Computed values

amorphous oxide of In and Zn in the atomic ratio 5:1, 9 O atoms (those within 4 Å of the defect) at an O vacancy (charge 0; the missing O was bonded to 3 In; nearest metals In at 2.3 Å, In at 2.3 Å, In at 2.4 Å, In at 2.8 Å and In at 3.2 Å) / r2SCAN (remark: not checked against measurements; a learned potential made the glass) / mean initial-state O 1s binding-energy shift (relative to the same atoms without the defect): 0.08 eV